* CuInCl₄ (I4̄): PET-OMAD-S (machine-learned potential) (remark: doubtful: it relaxed to a cell whose proportions differ from the given one's by over 8%) G_H 4.78 GPa, Young's modulus (Voigt–Reuss–Hill average) 10.81 GPa, elastic stiffness c11 8.49 GPa, elastic stiffness c12 -0.27 GPa, elastic stiffness c13 5.17 GPa, elastic stiffness c33 14.87 GPa
* ScPd₅Ag₂ (I4/mmm), (100) facet, 9.9 Å film: r2SCAN calculated electronic band gap 0.0 eV
* In₃Se₂ (R3̄m), (101̄1) facet, 10.5 Å film: PBEsol DOS within ~0.2 eV of E_F 0.287 states/eV per atom
* clinopyroxene CaZnGe₂O₆ (C2/c), (001) facet, 7.9 Å film: PBEsol surface formation energy 0.8 J/m^2